With r2SCAN on HSE06 geometries, we obtain for Sr on Hf's site next to W on Hf's site in HfZrO4 in Pc (polar orthorhombic phase, Hf and Zr in alternate (001) planes, charge -2, spin 1, about C1 symmetry, nucleus: O with 1 Zr at 1.97 Å, 1 W at 2.00 Å and 1 Sr at 2.26 Å, 2.0 Å from the atom with the most spin) an electric quadrupole interaction constant eQV_zz/h of O-17 of -2.69 MHz and a spin density integrated over the atom's Voronoi cell of 0.086 electrons.

With r2SCAN on HSE06 geometries, we obtain for Hf-site Sb in HfSiO4 (hafnium silicate) in I4_1/amd (charge 0, spin 1/2, about D2d symmetry, nucleus: O with 1 Si at 1.63 Å, 1 Sb at 2.15 Å and 1 Hf at 2.23 Å, 2.15 Å from the atom with the most spin, mean of 4 alike) (remark: this charge is never the stable one; the sign means little, as η is near 1) an electric quadrupole interaction constant eQV_zz/h of O-17 of 3.89 MHz.

Calculations on Hf-site Ca in monoclinic hafnium oxide in P2_1/c (charge -1, spin 1/2, about C1 symmetry, nucleus: O with 3 Hf at 2.04 to 2.19 Å, 2.74 Å from the atom with the most spin) with r2SCAN on HSE06 geometries (remark: this charge is never the stable one; the sign means little, as η is near 1) yield an electric quadrupole interaction constant eQV_zz/h of O-17 of -1.52 MHz.

With r2SCAN on HSE06 geometries, we obtain for C on O's site next to Mg on Zr's site in monoclinic ZrO2 in P21/c (charge 0, spin 1, on the O site with 3 Zr at a mean 2.09 Å, about C1 symmetry, nucleus: O with 4 Zr at 2.11 to 2.32 Å, 2.61 Å from the atom with the most spin) an electric quadrupole interaction constant eQV_zz/h of O-17 of -0.89 MHz and a spin density integrated over the atom's Voronoi cell of 0.045 electrons.

Calculations on Ti-site Os in rutile titanium dioxide in P4_2/mnm (charge 0, spin 1, about D2h symmetry, nucleus: O with 2 Ti at 1.90 to 1.97 Å and 1 Os at 2.01 Å, 2.01 Å from the atom with the most spin, mean of 4 alike) with r2SCAN on HSE06 geometries yield an electric quadrupole interaction constant eQV_zz/h of O-17 of -3.73 MHz and a spin density integrated over the atom's Voronoi cell of 0.058 electrons.

With r2SCAN on HSE06 geometries, we obtain for the complex formed by Ga-site Mg and Ga-site Mg in beta-gallium oxide (charge 0, spin 1, on the Ga site with 4 O at a mean 1.84 Å and the Ga site with 6 O at a mean 2.00 Å, about C1 symmetry, nucleus: O with 1 Ga at 1.88 Å and 2 Mg at 1.97 to 2.08 Å, with the most spin) an electric quadrupole interaction constant eQV_zz/h of O-17 of -10.7 MHz and a spin density integrated over the atom's Voronoi cell of 0.704 electrons.

With r2SCAN on HSE06 geometries, we obtain for the complex formed by O-site C and Al-site Ga in alpha-alumina (charge +3, spin 1/2, about C1 symmetry, nucleus: O with 1 C at 1.40 Å and 3 Al at 1.90 to 2.21 Å, 1.4 Å from the atom with the most spin) an electric quadrupole interaction constant eQV_zz/h of O-17 of -7.96 MHz and a spin density integrated over the atom's Voronoi cell of 0.080 electrons.

With DD-PBE0 on HSE06 geometries, we obtain for Sb on Ge's site next to a vacancy of Ge in rutile GeO2 in P42/mnm (charge -2, spin 1/2, about C1 symmetry, nucleus: O with 2 Ge at 1.91 Å, with the most spin) (remark: the sign means little, as η is near 1) an electric quadrupole interaction constant eQV_zz/h of O-17 of -13.4 MHz.

With r2SCAN on HSE06 geometries, we obtain for the complex formed by O-site N and La-site Si in hexagonal lanthanum oxide (charge +1, spin 1/2, on the O site with 6 La at a mean 2.73 Å, about Cs symmetry, nucleus: O with 4 La at 2.33 to 2.41 Å, 3.0 Å from the atom with the most spin, mean of 2 alike) (remark: this charge is never the stable one) an electric quadrupole interaction constant eQV_zz/h of O-17 of 0.28 MHz and a spin density integrated over the atom's Voronoi cell of 0.004 electrons.

With r2SCAN on HSE06 geometries, we obtain for the complex formed by Sn-site Al and Sn-site Al in cassiterite (tin dioxide) (charge -1, spin 1/2, about Cs symmetry, nucleus: O with 1 Al at 1.97 Å and 2 Sn at 2.07 to 2.08 Å, 2.79 Å from the atom with the most spin, mean of 2 alike) an electric quadrupole interaction constant eQV_zz/h of O-17 of 5.74 MHz and a spin density integrated over the atom's Voronoi cell of 0.035 electrons.